Computed values

With PET-MAD-S 1.6 (machine-learned potential), we obtain for AlAuBaGa2 (space group I-4m2, #119) an elastic constant C44 of 32.89 GPa, a Poisson's ratio (Hill average) of 0.281, a longitudinal speed of sound in a polycrystal of 3.642 km/s, a transverse speed of sound in a polycrystal of 2.010 km/s and an elastic Debye temperature of 236.6 K.
Calculations on Hf2VAu (space group P4/mmm) with r2SCAN meta-GGA yield a resistivity from phonons at 300 K (in the basal plane) of 35.07 μΩ cm, a resistivity from phonons at 300 K (along c) of 58.53 μΩ cm, an electron-phonon coupling constant λ of 0.738 and an electrons' mean free path at 300 K of 2.460 nm.
Calculations on Ga2Al3As4Bi (space group R3m) with PET-OMat-S (machine-learned potential) yield a formation energy of -0.3 eV/atom.
With rev-vdW-DF2, we obtain for Al6RuSi2 (space group P-62m, #189) (keeping the RuGa2Al6 lattice) (remark: doubtful) a density of states within about 0.2 eV of the Fermi level of 0.390 states/eV per atom.
Calculations on CsF6Pb2Rb (space group Pm, #6) with HSE06 hybrid DFT (remark: without LO-TO splitting) yield a highest zone-center phonon frequency of 442 cm-1.
With r2SCAN+D4, we obtain for SrAu2O2 (space group I41/amd) a lowest optical phonon at the zone centre (negative if imaginary) of -88.55 cm⁻¹, a mean electronic relative permittivity of 6.229 and a long-wavelength refractive index (mean over directions) of 2.496.
With r2SCAN+D3(BJ), we obtain for Ti2SSe3 (space group Pm) (+3% uniaxial strain along [100], other dimensions held) a calculated band gap of 0.0 eV.
Calculations on AgAlZr2 (space group P4/mmm, #123) with HSE06 hybrid DFT (remark: doubtful: it includes the strain energy of another functional's geometry) yield a formation energy of -0.3 eV/atom.
With HSE06 hybrid DFT, we obtain for CaIn2LaNi4 (space group P-6m2, #187) a bulk modulus of 62 GPa.
Calculations on Al2InP2Sb (space group Imm2, #44) with DFT (PBEsol) (remark: without LO-TO splitting) yield a highest zone-center phonon frequency of 424 cm-1.
Calculations on MoO8PbSrW (space group I-4, #82) (keeping the BaSrWMoO8 lattice) with PET-OMat-S (machine-learned potential) (remark: without LO-TO splitting) yield a highest zone-center phonon frequency of 849 cm-1.
Calculations on GeRhZr4 (space group I422, #97) with OFR2 yield a formation energy of -0.6 eV/atom.
With r2SCAN meta-GGA, we obtain for MgCdO2 (space group R-3m) a lowest optical phonon at the zone centre (negative if imaginary) of 161.5 cm⁻¹, a mean electronic relative permittivity of 4.181 and a long-wavelength refractive index (mean over directions) of 2.045.
With HSE06 hybrid DFT, we obtain for CdS2SeTeZn3 (space group Pmm2, #25) a bulk modulus of 60 GPa.
Calculations on GeHf2O8Si (space group I-4m2, #119) with DFT (PBEsol) yield a formation energy of -2.9 eV/atom.
With HSE06 hybrid DFT, we obtain for RbNaTeCl6 (space group P312) (-3.6% uniaxial strain along [1-100]) a calculated band gap of 3.9 eV.
Calculations on CuNiSb2Sr2 (space group P-6m2, #187) ((0001) biaxial strain, ε = +2.4%) with HISS+SOC yield a calculated band gap of 0.0 eV.
With HSE03, we obtain for Cd2GaLiS4 (space group I-42m, #121) ((001) biaxial strain, ε = -3%) (remark: without LO-TO splitting) a highest zone-center phonon frequency of 361 cm-1.
With HSE06 hybrid DFT, we obtain for TaHf2W3 (space group P4/mmm) a bulk modulus of 199 GPa.
Calculations on Ga2O6Sr3 (space group I4/mmm, #139) with r2SCAN meta-GGA yield a mean electron effective mass of 0.38 m_e.
With DFT (PBEsol), we obtain for CaPd5Si (space group P4/mmm, #123) a phonon-limited resistivity at 300 K of 10 μΩ cm.
With DFT (PBEsol), we obtain for Al4V3 (space group Immm, #71) a lowest optical phonon at the zone centre (negative if imaginary) of -122.6 cm⁻¹.
Calculations on InTi5 (space group P4/mmm, #123) with r2SCAN meta-GGA yield a volume of 18 Å³/atom.
With DFT (PBEsol), we obtain for La2Co4Bi3As (space group Amm2) a formation energy of -0.3 eV/atom.
With evGW@r2SCAN, we obtain for β-BaF6Zr ((001) biaxial strain, ε = -1.5%) a calculated band gap of 12.0 eV.
Calculations on MgS4Se2Zn5 (space group P3m1, #156) ((0001) biaxial strain, ε = -2%) with r2SCAN meta-GGA yield a lowest optical phonon at the zone centre (negative if imaginary) of 34.81 cm⁻¹, a mean electronic relative permittivity of 5.401, a long-wavelength refractive index (mean over directions) of 2.324 and a birefringence (extraordinary less ordinary index) of 0.025.
Calculations on AgF2Na (space group R-3m, #166) with HSE06 hybrid DFT yield a calculated band gap of 3.6 eV.
With HSE06 hybrid DFT, we obtain for Gd2O3 (space group R-3c, #167) a net magnetic moment of 2.8 μB/atom.
Calculations on Pb3Se3SnTe (space group R3m, #160) with MACE-MPA-0 (machine-learned potential) (remark: without LO-TO splitting) yield a highest zone-center phonon frequency of 166 cm-1.
Calculations on ordered Ta0.5Nb0.5Mo5 (space group C2/m, #12) with MS-B86bl yield a density of states within about 0.4 eV of the Fermi level of 0.524 states/eV per atom.
With MACE-MPA-0 (machine-learned potential), we obtain for Sr2TiSnO6 (space group C2/m) a volume of 13 Å³/atom.
Calculations on Ag2Br4InNa (space group P2/m, #10) with HSE06 hybrid DFT yield a mean distance from the Ag site to its 6 nearest neighbours of 2.951 Å.